Calculated properties

Sc2TaNbO8 (Pnc2) by HSE06 => computed smallest direct gap 4.613 eV
Fe6PtPd (Fm-3m), +0.5% [001] uniaxial strain by PBEsol => net spin moment 2.06 μB/atom